1. free-standing SnO₂ in the rutile structure (P42/mnm, (110) slab, thickness = 6 cation layers), unpassivated slab, 2×1 in-plane supercell, 1 Ti in place of Sn per 43 Å², dopants in the outermost cation plane: one-shot HSE06 on r2SCAN+rVV10 orbitals and geometries (remark: the same calculation in r2SCAN+rVV10 missed its lab check) segregation energy relative to the slab center (negative = favorable) -0.639 eV per Ti